Computed values

With optB88-vdW, we obtain for TiPtCuAl(110) (F-43m) (4.3 Å thick) (remark: doubtful: it includes the strain energy of another functional's geometry) a surface energy per unit area of 1.77 J m-2.

With GAM, we obtain for ScTi<sub>3</sub>(001) (Pmmn) (10.4 Å thick) (remark: doubtful: it includes the strain energy of another functional's geometry) a surface energy per unit area of 2.07 J m-2.

With DFT-r2SCAN, we obtain for Ti5Co3Al2 (P4/mmm) a calculated band gap of 0.00 eV.

Calculations on PdNiSb(110) (F-43m) (8.3 Å thick) with DFT-PBEsol yield a DOS near E<sub>F</sub> (about ±0.2 eV) of 0.749 states/eV per atom.